Simulation summary

| compound | system | theory | remark | result |
|---|---|---|---|---|
| ligand-elimination step MoF* + H* → Mo* + HF* on Mo(111) | - | rev-vdW-DF2 | this method puts whole depositions too far uphill | reaction energy (each species adsorbed separately) 1.81 eV |
| CH2C(C)CCHCHC(C)CCHO* → CCHCHC(C)CCHO* + CH2CC* on Ru(0001) | - | optB88-vdW//rev-vdW-DF2 | not checked against measurements | reaction energy (each species adsorbed separately) -0.22 eV |
| amorphous SiO2 | reaction Si-O + HBr → Si-Br + H-O of one molecule with one Si-O bond, at one 1.64 Å bond picked for a low transition state, with the attacked Si bonded to 4 O, and the leaving O to 2 Si at an angle of 128° to the bond | r²SCAN on r²SCAN+rVV10 geometries | the same calculation in r2SCAN+rVV10 missed its lab check on reaction energies; a learned potential made the glass | reaction energy (from the free gas and the empty glass, negative if favourable) 0.32 eV |